Q: What does r2SCAN meta-GGA give for Fe2PdPt9 (P4/mmm)?
A: The modulus of the Fe atomic spin moment with SO coupling is 3.53 μB and the net spin moment with SOC is 9.67 μB per formula unit.